First-principles data

Compound  Space group  System  Method  Remark  Electron band mass [m_e]
InGa2N3  P3m1  +2.25% shear strain between [11-20] and [0001]  PW91  doubtful: the differences between the cells may be largely numerical noise or rounding  0.09
ZnCl2  R-3m, No. 166  constrained to the MnCl2 lattice  mBJ  -  0.55
ZnHfO3  Cm, No. 8  -  DFT (LDA)  -  0.37
InAl3P2As2  P3m1, No. 156  constrained to the GaAl3P2As2 lattice  optB88-vdW  -  0.34
Li2GeO3  Cmc2_1, No. 36  -  DFT (LDA)  -  0.52
Lu4Ti3O12  R-3, No. 148  -1% equibiaxial strain in (0001)  DFT-r2SCAN  -  1.54
ScTaO4  P2_1, No. 4  +4.5% biaxial strain in (100), no Poisson relaxation  DFT (LDA)  doubtful  2.37
demicheleite-(I) (BiSI)  -  -4.5% [100] uniaxial strain  rev-vdW-DF2  -  0.34